- TiNiIr2 [P4/mmm]: the Boltzmann equation for a metal (r2SCAN, scaled by Ziman's formula, with PBEsol's spin-orbit correction) phonon-limited resistivity at 77 K by Ziman's formula in r2SCAN, with any correction for spin-orbit coupling 1.80 μΩ cm
- tetragonal Hf$_{3}$Te$_{2}$ [I4/mmm]: the Boltzmann equation for a metal (r2SCAN, scaled by Ziman's formula, with PBEsol's spin-orbit correction) phonon-limited resistivity at 77 K by Ziman's formula in r2SCAN, with any correction for spin-orbit coupling 13.86 μΩ cm
- PbTi3N2 [P63/mmc]: the Boltzmann equation for a metal (r2SCAN, scaled by Ziman's formula, with PBEsol's spin-orbit correction) phonon-limited resistivity at 77 K by Ziman's formula in r2SCAN, with any correction for spin-orbit coupling 4.78 μΩ cm
- orthorhombic Y$_{2}$Pt [Pnma]: the Boltzmann equation for a metal (r2SCAN, scaled by Ziman's formula, with PBEsol's spin-orbit correction) phonon-limited resistivity at 77 K by Ziman's formula in r2SCAN, with any correction for spin-orbit coupling 24.34 μΩ cm
- cubic Rh$_{4}$Zn$_{3}$Sn [Im$\bar{3}$m], spin-orbit: if heavy: the Boltzmann equation for a metal (r2SCAN, scaled by Ziman's formula, with PBEsol's spin-orbit correction) phonon-limited resistivity at 77 K by Ziman's formula in r2SCAN, with any correction for spin-orbit coupling 0.83 μΩ cm
- hexagonal TaRu$_{7}$ [P$\bar{6}$m2]: the Boltzmann equation for a metal (r2SCAN, scaled by Ziman's formula, with PBEsol's spin-orbit correction) phonon-limited resistivity at 77 K by Ziman's formula in r2SCAN, with any correction for spin-orbit coupling 3.20 μΩ cm
- SrCa2Ir [Cmcm]: the Boltzmann equation for a metal (r2SCAN, scaled by Ziman's formula, with PBEsol's spin-orbit correction) phonon-limited resistivity at 77 K by Ziman's formula in r2SCAN, with any correction for spin-orbit coupling 7.13 μΩ cm
- CsCl-type LiHg [Pm-3m]: the Boltzmann equation for a metal (r2SCAN, scaled by Ziman's formula, with PBEsol's spin-orbit correction) phonon-limited resistivity at 77 K by Ziman's formula in r2SCAN, with any correction for spin-orbit coupling 2.73 μΩ cm
- MnP-type ZrTe [Pnma]: the Boltzmann equation for a metal (r2SCAN, scaled by Ziman's formula, with PBEsol's spin-orbit correction) phonon-limited resistivity at 77 K by Ziman's formula in r2SCAN, with any correction for spin-orbit coupling 14.55 μΩ cm
- hexagonal IrZn [P$\bar{6}$m2]: the Boltzmann equation for a metal (r2SCAN, scaled by Ziman's formula, with PBEsol's spin-orbit correction) phonon-limited resistivity at 77 K by Ziman's formula in r2SCAN, with any correction for spin-orbit coupling 1.84 μΩ cm
- tetragonal W$_{3}$Si$_{4}$ [I4/mmm]: the Boltzmann equation for a metal (r2SCAN, scaled by Ziman's formula, with PBEsol's spin-orbit correction) phonon-limited resistivity at 77 K by Ziman's formula in r2SCAN, with any correction for spin-orbit coupling 2.58 μΩ cm
- cubic PtAlGe [F$\bar{4}$3m]: the Boltzmann equation for a metal (r2SCAN, scaled by Ziman's formula, with PBEsol's spin-orbit correction) phonon-limited resistivity at 77 K by Ziman's formula in r2SCAN, with any correction for spin-orbit coupling 2.30 μΩ cm
- orthorhombic LuAlSi [Cmcm]: the Boltzmann equation for a metal (r2SCAN, scaled by Ziman's formula, with PBEsol's spin-orbit correction) phonon-limited resistivity at 77 K by Ziman's formula in r2SCAN, with any correction for spin-orbit coupling 1.86 μΩ cm
- tetragonal ThPt$_{3}$B [P4mm]: the Boltzmann equation for a metal (r2SCAN, scaled by Ziman's formula, with PBEsol's spin-orbit correction) phonon-limited resistivity at 77 K by Ziman's formula in r2SCAN, with any correction for spin-orbit coupling 5.73 μΩ cm
- Ta3Mo [Fm-3m]: the Boltzmann equation for a metal (r2SCAN, scaled by Ziman's formula, with PBEsol's spin-orbit correction) phonon-limited resistivity at 77 K by Ziman's formula in r2SCAN, with any correction for spin-orbit coupling 1.92 μΩ cm
- rhombohedral Zr$_{4}$PbC$_{3}$ [R$\bar{3}$m]: the Boltzmann equation for a metal (r2SCAN, scaled by Ziman's formula, with PBEsol's spin-orbit correction) phonon-limited resistivity at 77 K by Ziman's formula in r2SCAN, with any correction for spin-orbit coupling 3.37 μΩ cm